Simulation summary

[PET-OMat-S (machine-learned potential)] TiOsRuSi (space group F4̄3m, #216), Ga_Si, 1 out of 8: substitution energy = 0.61 eV
[rVV10] ZrOTe (space group P4/nmm, #129), free-standing 2D crystal, thickness 1 layer: hole mass (harmonic mean over directions) = 0.335 m_e
[DFT-PBEsol] TiTa2WN4 (space group P3m1), (11-20) surface, 7.2 Å film: density of states within about 0.2 eV of the Fermi level = 0.579 states/eV per atom
[DFT (r2SCAN)] ordered Hg₀.₅Zn₀.₅Se (space group I4̄2d, #122), Ag_Zn, 1 out of 8: substitution energy = 2.00 eV